Calculated properties

Calculations on a Pt substitutional adjacent to C at an interstitial site (Pt_Si–C_i) in c-Si (charge +1, spin 1/2, about Cs symmetry, nucleus: Si with 1 C at 1.81 Å and 3 Si at 2.34 to 2.39 Å, 1.81 Å from the atom with the most spin) with PBEsol on HSE06 geometries yield a spin density integrated over the atom's Voronoi cell of 0.023 electrons.